With a collision-limit estimate on PBE0-D3(BJ), we obtain for the gas-phase reaction Si3H8 → SiH2(SiH3) + SiH3 (remark: not checked against measurements) a log10 of an upper bound on the high-pressure rate constant in s⁻¹ (200 °C) of -15.0, a log10 of an upper bound on the high-pressure rate constant in s⁻¹ (300 °C) of -9.1 and a log10 of an upper bound on the high-pressure rate constant in s⁻¹ (400 °C) of -5.0. Calculations on the gas-phase reaction BMeF2 → BF2 + Me with a collision-limit estimate on ωB97M(2)//PBE0-D3(BJ) (remark: not checked against measurements) yield a log10 of an upper bound on the high-pressure rate constant in s⁻¹ (200 °C) of -33.0, a log10 of an upper bound on the high-pressure rate constant in s⁻¹ (300 °C) of -24.0 and a log10 of an upper bound on the high-pressure rate constant in s⁻¹ (400 °C) of -17.8. With a collision-limit estimate on CCSD(T)//PBE0-D3(BJ), we obtain for the gas-phase reaction Pd(PF3)4 → Pd(PF3)3 + PF3 (remark: not checked against measurements; at the collision or kT/h limit) a log10 of an upper bound on the high-pressure rate constant in s⁻¹ (300 °C) of 13.1. With a collision-limit estimate on PBE0-D3(BJ), we obtain for the gas-phase reaction GeMe3(OEt) → GeMe3 + OEt (remark: not checked against measurements) a log10 of an upper bound on the high-pressure rate constant in s⁻¹ (200 °C) of -21.1, a log10 of an upper bound on the high-pressure rate constant in s⁻¹ (300 °C) of -13.9 and a log10 of an upper bound on the high-pressure rate constant in s⁻¹ (400 °C) of -8.9. Calculations on the gas-phase reaction CoCp(C2H4)(CO) → CoCp(C2H4) + CO with a collision-limit estimate on PBE0-D3(BJ) (remark: not checked against measurements) yield a log10 of an upper bound on the high-pressure rate constant in s⁻¹ (200 °C) of 6.9, a log10 of an upper bound on the high-pressure rate constant in s⁻¹ (300 °C) of 8.9 and a log10 of an upper bound on the high-pressure rate constant in s⁻¹ (400 °C) of 10.4. Calculations on the gas-phase reaction V(NtBu)Et3 → V(NtBu)Et2 + Et with a collision-limit estimate on ωB97M(2)//PBE0-D3(BJ) (remark: not checked against measurements) yield a log10 of an upper bound on the high-pressure rate constant in s⁻¹ (200 °C) of -7.1, a log10 of an upper bound on the high-pressure rate constant in s⁻¹ (300 °C) of -2.4 and a log10 of an upper bound on the high-pressure rate constant in s⁻¹ (400 °C) of 0.8. With a collision-limit estimate on ωB97M(2)//PBE0-D3(BJ), we obtain for the gas-phase reaction Se(SH)2 → Se(SH) + SH (remark: not checked against measurements) a log10 of an upper bound on the high-pressure rate constant in s⁻¹ (200 °C) of -6.2, a log10 of an upper bound on the high-pressure rate constant in s⁻¹ (300 °C) of -2.1 and a log10 of an upper bound on the high-pressure rate constant in s⁻¹ (400 °C) of 0.8. With a collision-limit estimate on ωB97M-V//PBE0-D3(BJ), we obtain for the gas-phase reaction InH2(NH2) → InH(NH2) + H (remark: not checked against measurements) a log10 of an upper bound on the high-pressure rate constant in s⁻¹ (200 °C) of -17.2, a log10 of an upper bound on the high-pressure rate constant in s⁻¹ (300 °C) of -11.2 and a log10 of an upper bound on the high-pressure rate constant in s⁻¹ (400 °C) of -7.1. Calculations on the gas-phase reaction NiMe2(cod) → NiMe2 + cod (cod: 1,5-cyclooctadiene) with a collision-limit estimate on ωB97M(2)//PBE0-D3(BJ) (remark: not checked against measurements; far from the other functionals; a ground state's spin is unsure) yield a log10 of an upper bound on the high-pressure rate constant in s⁻¹ (200 °C) of -12.7, a log10 of an upper bound on the high-pressure rate constant in s⁻¹ (300 °C) of -6.9 and a log10 of an upper bound on the high-pressure rate constant in s⁻¹ (400 °C) of -2.9. With a collision-limit estimate on ωB97M-V//PBE0-D3(BJ), we obtain for the gas-phase reaction PtF2 → PtF + F (remark: not checked against measurements; spin-orbit coupling is treated only roughly) a log10 of an upper bound on the high-pressure rate constant in s⁻¹ (200 °C) of -28.3, a log10 of an upper bound on the high-pressure rate constant in s⁻¹ (300 °C) of -20.4 and a log10 of an upper bound on the high-pressure rate constant in s⁻¹ (400 °C) of -14.8. Calculations on the gas-phase reaction CoCp(CO)(PEt3) → CoCp(CO) + PEt3 with a collision-limit estimate on ωB97M(2)//PBE0-D3(BJ) (remark: not checked against measurements; far from the other functionals) yield a log10 of an upper bound on the high-pressure rate constant in s⁻¹ (200 °C) of -14.8, a log10 of an upper bound on the high-pressure rate constant in s⁻¹ (300 °C) of -8.6 and a log10 of an upper bound on the high-pressure rate constant in s⁻¹ (400 °C) of -4.3. With a collision-limit estimate on CCSD(T)//PBE0-D3(BJ), we obtain for the gas-phase reaction SnFCl3 → SnFCl2 + Cl (remark: not checked against measurements) a log10 of an upper bound on the high-pressure rate constant in s⁻¹ (200 °C) of -20.9, a log10 of an upper bound on the high-pressure rate constant in s⁻¹ (300 °C) of -14.2 and a log10 of an upper bound on the high-pressure rate constant in s⁻¹ (400 °C) of -9.5. Calculations on the gas-phase reaction Si(NHtBu)(NMe2)3 → Si(NMe2)3 + NHtBu with a collision-limit estimate on ωB97M(2)//PBE0-D3(BJ) (remark: not checked against measurements) yield a log10 of an upper bound on the high-pressure rate constant in s⁻¹ (200 °C) of -27.4, a log10 of an upper bound on the high-pressure rate constant in s⁻¹ (300 °C) of -18.9 and a log10 of an upper bound on the high-pressure rate constant in s⁻¹ (400 °C) of -12.9. Calculations on the gas-phase reaction Sn(SiMe3)Cl3 → SnCl3 + SiMe3 with a collision-limit estimate on ωB97M-V//PBE0-D3(BJ) (remark: not checked against measurements) yield a log10 of an upper bound on the high-pressure rate constant in s⁻¹ (200 °C) of -14.9, a log10 of an upper bound on the high-pressure rate constant in s⁻¹ (300 °C) of -8.9 and a log10 of an upper bound on the high-pressure rate constant in s⁻¹ (400 °C) of -4.8. Calculations on the gas-phase reaction SiEt2 → SiEt + Et with a collision-limit estimate on r²SCAN-D4//PBE0-D3(BJ) (remark: not checked against measurements) yield a log10 of an upper bound on the high-pressure rate constant in s⁻¹ (200 °C) of -9.8, a log10 of an upper bound on the high-pressure rate constant in s⁻¹ (300 °C) of -4.6 and a log10 of an upper bound on the high-pressure rate constant in s⁻¹ (400 °C) of -1.0. With a collision-limit estimate on r²SCAN-D4//PBE0-D3(BJ), we obtain for the gas-phase reaction Fe(thd)3 → Fe(thd)2 + thd (thd: 2,2,6,6-tetramethyl-3,5-heptanedionato) (remark: not checked against measurements; a ground state's spin is unsure) a log10 of an upper bound on the high-pressure rate constant in s⁻¹ (200 °C) of -7.4, a log10 of an upper bound on the high-pressure rate constant in s⁻¹ (300 °C) of -2.2 and a log10 of an upper bound on the high-pressure rate constant in s⁻¹ (400 °C) of 1.4. Calculations on the gas-phase reaction Ba(iPr-fmd)2 → Ba(iPr-fmd) + iPr-fmd (iPr-fmd: N,N'-diisopropylformamidinato) with a collision-limit estimate on ωB97M(2)//PBE0-D3(BJ) (remark: not checked against measurements) yield a log10 of an upper bound on the high-pressure rate constant in s⁻¹ (200 °C) of -23.6, a log10 of an upper bound on the high-pressure rate constant in s⁻¹ (300 °C) of -15.8 and a log10 of an upper bound on the high-pressure rate constant in s⁻¹ (400 °C) of -10.2. Calculations on the gas-phase reaction ZnMe(GeH3) → ZnMe + GeH3 with a collision-limit estimate on ωB97M(2)//PBE0-D3(BJ) (remark: not checked against measurements) yield a log10 of an upper bound on the high-pressure rate constant in s⁻¹ (200 °C) of -14.3, a log10 of an upper bound on the high-pressure rate constant in s⁻¹ (300 °C) of -8.8 and a log10 of an upper bound on the high-pressure rate constant in s⁻¹ (400 °C) of -4.9. Calculations on the gas-phase reaction SiCl(OH)3 → Si(OH)3 + Cl with a collision-limit estimate on ωB97M-V//PBE0-D3(BJ) (remark: not checked against measurements) yield a log10 of an upper bound on the high-pressure rate constant in s⁻¹ (200 °C) of -38.3, a log10 of an upper bound on the high-pressure rate constant in s⁻¹ (300 °C) of -28.6 and a log10 of an upper bound on the high-pressure rate constant in s⁻¹ (400 °C) of -21.8. With a collision-limit estimate on PBE0-D3(BJ), we obtain for the gas-phase reaction ReCl2 → ReCl + Cl (remark: not checked against measurements; a ground state's spin is unsure) a log10 of an upper bound on the high-pressure rate constant in s⁻¹ (200 °C) of -35.9, a log10 of an upper bound on the high-pressure rate constant in s⁻¹ (300 °C) of -26.7 and a log10 of an upper bound on the high-pressure rate constant in s⁻¹ (400 °C) of -20.2. Calculations on the gas-phase reaction Cr(PF3)4 → Cr(PF3)3 + PF3 with a collision-limit estimate on CCSD(T)//PBE0-D3(BJ) (remark: not checked against measurements; a ground state's spin is unsure) yield a log10 of an upper bound on the high-pressure rate constant in s⁻¹ (200 °C) of 2.7, a log10 of an upper bound on the high-pressure rate constant in s⁻¹ (300 °C) of 6.0 and a log10 of an upper bound on the high-pressure rate constant in s⁻¹ (400 °C) of 8.3. Calculations on the gas-phase reaction CF3I → CF3 + I with a collision-limit estimate on ωB97M-V//PBE0-D3(BJ) (remark: not checked against measurements) yield a log10 of an upper bound on the high-pressure rate constant in s⁻¹ (200 °C) of -7.1, a log10 of an upper bound on the high-pressure rate constant in s⁻¹ (300 °C) of -2.9 and a log10 of an upper bound on the high-pressure rate constant in s⁻¹ (400 °C) of 0.0. Calculations on the gas-phase reaction SbH2Ph → SbH2 + Ph with a collision-limit estimate on CCSD(T)//PBE0-D3(BJ) (remark: not checked against measurements) yield a log10 of an upper bound on the high-pressure rate constant in s⁻¹ (200 °C) of -13.1, a log10 of an upper bound on the high-pressure rate constant in s⁻¹ (300 °C) of -7.7 and a log10 of an upper bound on the high-pressure rate constant in s⁻¹ (400 °C) of -4.0. Calculations on the gas-phase reaction Hf(OMe)3(OtBu) → Hf(OMe)2(OtBu) + OMe with a collision-limit estimate on ωB97M-V//PBE0-D3(BJ) (remark: not checked against measurements) yield a log10 of an upper bound on the high-pressure rate constant in s⁻¹ (200 °C) of -33.2, a log10 of an upper bound on the high-pressure rate constant in s⁻¹ (300 °C) of -23.8 and a log10 of an upper bound on the high-pressure rate constant in s⁻¹ (400 °C) of -17.2. With a collision-limit estimate on PBE0-D3(BJ), we obtain for the gas-phase reaction Pd(CO)3 → Pd(CO)2 + CO (remark: not checked against measurements) a log10 of an upper bound on the high-pressure rate constant in s⁻¹ (200 °C) of 8.9, a log10 of an upper bound on the high-pressure rate constant in s⁻¹ (300 °C) of 10.4 and a log10 of an upper bound on the high-pressure rate constant in s⁻¹ (400 °C) of 11.4. Calculations on the gas-phase reaction ZrF(NMe2)3 → Zr(NMe2)3 + F with a collision-limit estimate on r²SCAN-D4//PBE0-D3(BJ) (remark: not checked against measurements) yield a log10 of an upper bound on the high-pressure rate constant in s⁻¹ (200 °C) of -55.2, a log10 of an upper bound on the high-pressure rate constant in s⁻¹ (300 °C) of -42.6 and a log10 of an upper bound on the high-pressure rate constant in s⁻¹ (400 °C) of -33.8. Calculations on the gas-phase reaction Bi(NiPr2)3 → Bi(NiPr2)2 + NiPr2 with a collision-limit estimate on ωB97M(2)//PBE0-D3(BJ) (remark: not checked against measurements) yield a log10 of an upper bound on the high-pressure rate constant in s⁻¹ (200 °C) of 3.8, a log10 of an upper bound on the high-pressure rate constant in s⁻¹ (300 °C) of 6.9 and a log10 of an upper bound on the high-pressure rate constant in s⁻¹ (400 °C) of 9.1. With a collision-limit estimate on CCSD(T)//PBE0-D3(BJ), we obtain for the gas-phase reaction GeCl3(OCH2CF3) → GeCl3 + OCH2CF3 (remark: not checked against measurements) a log10 of an upper bound on the high-pressure rate constant in s⁻¹ (200 °C) of -21.0, a log10 of an upper bound on the high-pressure rate constant in s⁻¹ (300 °C) of -13.8 and a log10 of an upper bound on the high-pressure rate constant in s⁻¹ (400 °C) of -8.7. With a collision-limit estimate on ωB97M(2)//PBE0-D3(BJ), we obtain for the gas-phase reaction AlH2(NiPr2) → AlH2 + NiPr2 (remark: not checked against measurements) a log10 of an upper bound on the high-pressure rate constant in s⁻¹ (200 °C) of -24.4, a log10 of an upper bound on the high-pressure rate constant in s⁻¹ (300 °C) of -16.9 and a log10 of an upper bound on the high-pressure rate constant in s⁻¹ (400 °C) of -11.5. Calculations on the gas-phase reaction Mg(iBu)2 → Mg(iBu) + iBu with a collision-limit estimate on r²SCAN-D4//PBE0-D3(BJ) (remark: not checked against measurements) yield a log10 of an upper bound on the high-pressure rate constant in s⁻¹ (200 °C) of -4.1, a log10 of an upper bound on the high-pressure rate constant in s⁻¹ (300 °C) of 0.1 and a log10 of an upper bound on the high-pressure rate constant in s⁻¹ (400 °C) of 3.2. With a collision-limit estimate on ωB97M(2)//PBE0-D3(BJ), we obtain for the gas-phase reaction Ba(nacnac)2 → Ba(nacnac) + nacnac (nacnac: N,N'-dimethyl-2,4-pentanediiminato) (remark: not checked against measurements) a log10 of an upper bound on the high-pressure rate constant in s⁻¹ (200 °C) of -20.0, a log10 of an upper bound on the high-pressure rate constant in s⁻¹ (300 °C) of -13.0 and a log10 of an upper bound on the high-pressure rate constant in s⁻¹ (400 °C) of -8.0. With a collision-limit estimate on ωB97M(2)//PBE0-D3(BJ), we obtain for the gas-phase reaction [Zn(OMe)2]2 → 2 Zn(OMe)2 (remark: not checked against measurements) a log10 of an upper bound on the high-pressure rate constant in s⁻¹ (200 °C) of -0.6, a log10 of an upper bound on the high-pressure rate constant in s⁻¹ (300 °C) of 2.7 and a log10 of an upper bound on the high-pressure rate constant in s⁻¹ (400 °C) of 5.0.